Compound & System & Functional & Remark & Initial-state Zn 1s core-level binding energy shift relative to the Zn average in the defect-free film [eV] & Initial-state contribution to the Zn 1s binding energy shift, referenced to the same atom with no defect present [eV] \\
\hline
amorphous ternary oxide containing gallium and zinc in a mole ratio of 1 to 5 & Zn atom (bonded to 4 O; 3.64 Å from the defect) at an O vacancy with one H 2.6 Å away (charge -1; as H on metal; the missing O was bonded to 1 Ga and 2 Zn; the metals nearest to the vacant site are Zn at 1.4 Å, Zn at 1.5 Å, Zn at 1.8 Å, Ga at 2.5 Å and Zn at 2.9 Å) & DFT (r2SCAN) & not checked against measurements; a learned potential made the glass; it may ionize in a larger cell; metals trap two of the electrons, and in HSE06 such forms are almost never as stable as charge +1; without the cell's charged background, about 0.2 eV higher per unit of positive charge; with the core hole its sign may differ & -0.01 & -0.03 \\
amorphous ternary oxide containing gallium and zinc in a mole ratio of 1 to 2 & Zn atom (bonded to 5 O; to 4 O without the defect; 3.82 Å from the defect) at interstitial H (charge -1; as H on metal; nearest metals Ga at 1.6 Å, Zn at 1.7 Å, Zn at 2.8 Å, Ga at 3.1 Å and Zn at 3.4 Å) & DFT (r2SCAN) & not checked against measurements; a learned potential made the glass; usually not the lowest form at this charge; includes a lasting rearrangement of the glass; without the cell's charged background, about 0.2 eV higher per unit of positive charge; with the core hole its sign may differ & -0.42 & -0.61 \\
amorphous In-Ga-Zn oxide (In:Ga:Zn = 2:1:3) & Zn atom (bonded to 5 O; 2.85 Å from the defect) at an O vacancy holding two H (charge +2; as one H on metal and a hydroxyl; the missing O was bonded to 3 In and 1 Zn; nearest metals In at 2.1 Å, In at 2.1 Å, Zn at 2.5 Å, In at 2.6 Å and Zn at 3.2 Å) & DFT (r2SCAN) & not checked against measurements; a learned potential made the glass; without the cell's charged background, about 0.2 eV higher per unit of positive charge; with the core hole its sign may differ & -0.16 & -0.01 \\
amorphous In-Ga-Zn oxide (In:Ga:Zn = 1:3:6) & Zn atom (with a share of the trapped electrons; neighbours O at 1.96, 2.00 and 2.17 Å; nearest metal Zn at 2.57 Å; 1.63 Å from the defect) at an O vacancy (charge 0; the missing O was bonded to 4 Zn; nearest metals Zn at 1.6 Å, Zn at 1.8 Å, Zn at 1.9 Å, Zn at 2.6 Å and Ga at 3.5 Å) & DFT (r2SCAN) & not checked against measurements; a learned potential made the glass; with the core hole its sign may differ & 0.72 & 0.89 \\
amorphous Ga-Zn oxide (Ga:Zn = 1:1) & Zn atom (bonded to 4 O; 2.78 Å from the defect) at interstitial H (charge -1; as a hydroxyl; nearest metals Zn at 2.6 Å, Ga at 2.6 Å, Zn at 2.7 Å, Zn at 2.8 Å and Ga at 2.9 Å) & DFT (r2SCAN) & not checked against measurements; a learned potential made the glass; metals trap two of the electrons; without the cell's charged background, about 0.2 eV higher per unit of positive charge; with the core hole its sign may differ & -0.14 & 0.06 \\
amorphous In-Zn oxide (In:Zn = 1:3) & Zn atom (bonded to 4 O; 3.99 Å from the defect) at interstitial H (charge +1; as a hydroxyl; nearest metals Zn at 2.3 Å, Zn at 2.4 Å, Zn at 2.5 Å, Zn at 2.8 Å and In at 3.3 Å) & DFT (r2SCAN) & not checked against measurements; a learned potential made the glass; includes a lasting rearrangement of the glass; without the cell's charged background, about 0.2 eV higher per unit of positive charge; with the core hole its sign may differ & 0.22 & -0.08 \\
amorphous ternary oxide containing indium and zinc in a mole ratio of 2 to 1 & Zn atom (bonded to 4 O; 3.00 Å from the defect) at an O vacancy holding one H (charge -1; as H on metal; the missing O was bonded to 3 In; nearest metals In at 1.9 Å, In at 2.0 Å, In at 2.7 Å, Zn at 3.0 Å and Zn at 3.1 Å) & DFT (r2SCAN) & not checked against measurements; a learned potential made the glass; it may ionize in a larger cell; metals trap two of the electrons, and in HSE06 such forms are almost never as stable as charge +1; without the cell's charged background, about 0.2 eV higher per unit of positive charge; with the core hole its sign may differ & -0.23 & 0.07 \\
amorphous In-Zn oxide (In:Zn = 1:2) & Zn atom (bonded to 4 O; 2.24 Å from the defect) at an O vacancy (charge +2; the missing O was bonded to 1 In and 3 Zn; nearest metals Zn at 1.6 Å, Zn at 2.2 Å, Zn at 2.2 Å, In at 3.2 Å and In at 3.3 Å) & DFT (r2SCAN) & not checked against measurements; a learned potential made the glass; includes a lasting rearrangement of the glass; without the cell's charged background, about 0.2 eV higher per unit of positive charge; with the core hole its sign may differ & -0.07 & -0.09 \\
amorphous In-Ga-Zn oxide (In:Ga:Zn = 5:1:6) & Zn atom (neighbours O at 1.99, 2.01 and 2.12 Å; H at 1.87 Å; nearest metal Zn at 2.64 Å; 1.87 Å from the defect) at an O vacancy with one H 2.1 Å away (charge -1; as H on metal; the missing O was bonded to 2 In and 2 Zn; the metals nearest to the vacant site are In at 1.4 Å, Zn at 2.2 Å, Zn at 2.6 Å, Zn at 2.7 Å and In at 2.7 Å) & DFT (r2SCAN) & not checked against measurements; a learned potential made the glass; the structure isn't a minimum in HSE06; it may ionize in a larger cell; metals trap two of the electrons, and in HSE06 such forms are almost never as stable as charge +1; without the cell's charged background, about 0.2 eV higher per unit of positive charge; with the core hole its sign may differ & 0.86 & 0.70 \\
a-In–Ga–Zn–O with cation ratio In:Ga:Zn = 2:3:1 & Zn atom (bonded to 4 O; 3.07 Å from the defect) at an O vacancy holding one H (charge -1; as H on metal; the missing O was bonded to 2 In and 1 Ga; nearest metals In at 1.6 Å, Ga at 2.4 Å, In at 2.4 Å, Ga at 2.8 Å and Zn at 3.1 Å) & DFT (r2SCAN) & not checked against measurements; a learned potential made the glass; metals trap two of the electrons, and in HSE06 such forms are almost never as stable as charge +1; without the cell's charged background, about 0.2 eV higher per unit of positive charge; with the core hole its sign may differ & 0.48 & 0.35 \\
amorphous In-Zn oxide (In:Zn = 1:5) & Zn atom (bonded to 3 O; to 4 O without the defect; 3.40 Å from the defect) at an O vacancy with one H 2.2 Å away (charge -1; as H on metal; the missing O was bonded to 4 Zn; the metals nearest to the vacant site are Zn at 1.6 Å, Zn at 1.6 Å, Zn at 1.9 Å, Zn at 2.3 Å and Zn at 3.4 Å) & DFT (r2SCAN) & not checked against measurements; a learned potential made the glass; it may ionize in a larger cell; metals trap two of the electrons, and in HSE06 such forms are almost never as stable as charge +1; without the cell's charged background, about 0.2 eV higher per unit of positive charge; with the core hole its sign may differ & 0.76 & 0.48 \\
amorphous ternary oxide containing gallium and zinc in a mole ratio of 2 to 1 & Zn atom (bonded to 4 O; to 5 O without the defect; 2.71 Å from the defect) at an O vacancy (charge +2; the missing O was bonded to 2 Ga and 2 Zn; nearest metals Ga at 2.1 Å, Ga at 2.3 Å, Zn at 2.4 Å, Zn at 2.7 Å and Ga at 3.6 Å) & DFT (r2SCAN) & not checked against measurements; a learned potential made the glass; without the cell's charged background, about 0.2 eV higher per unit of positive charge; with the core hole its sign may differ & 0.51 & 0.31 \\